Simulation summary

mBEEF predicts that the (0 1 0) face of monoclinic K2HSBr in P2_1/m (14.4 Å thin film) (remark: doubtful: it includes the strain energy of another functional's geometry) has a surface energy of 0.26 J/m². mBEEF predicts that the (3 1 1) face of cubic MoCr in Fd-3m (3.6 Å thin film) (remark: doubtful: it includes the strain energy of another functional's geometry) has a surface energy of 3.04 J/m². DFT (PBEsol) predicts that the (1 1 0) face of orthorhombic Hf2MoPtSi2 in Pmn2_1 (9.7 Å thin film) has a surface energy of 2.45 J/m². DFT-LDA gives the (110) surface of ZrSnO4 in C2/c (9.2 Å film) (remark: doubtful: it includes the strain energy of another functional's geometry) a surface energy of 1.60 J/m². PET-OMAD-S (machine-learned potential) gives the (10-10) face of hexagonal La3Pd2CuIn3 in P-62m (13.2 Å thin film) a surface energy of 1.04 J/m². r2SCAN meta-GGA gives the (1 1 0) face of orthorhombic Sr2ZnPBi in Cmc2_1 (8.5 Å thin film) a surface energy of 0.71 J/m². HISS predicts that the (0 1 0) face of orthorhombic MgCdZnTe3 in Imm2 (4.5 Å thin film) (remark: doubtful: it includes the strain energy of another functional's geometry) has a surface energy of 0.26 J/m². r2SCAN meta-GGA gives the (10-10) face of hexagonal HfPtGe in P-62m (5.8 Å thin film) a surface energy of 2.16 J/m².